GeTa in P-6m2, No. 187
functional: PBEsol
resistivity times mean free path, ρλ (in the basal plane): 11.16 10⁻¹⁶ Ω m²
resistivity times mean free path, ρλ (along c): 12.14 10⁻¹⁶ Ω m²

CHf<sub>2</sub>N<sub>3</sub>Ti<sub>2</sub> in P-3m1, No. 164
functional: SevenNet-0 (machine-learned potential)
energy of formation: -1.5 eV per atom

K2Li2TiSe4 in C222, +0.75% shear strain between [100] and [001]
functional: B3LYP
calculated smallest direct gap: 3.076 eV

LiAgAl2Se3Te in P1
functional: PBEsol
static permittivity: 9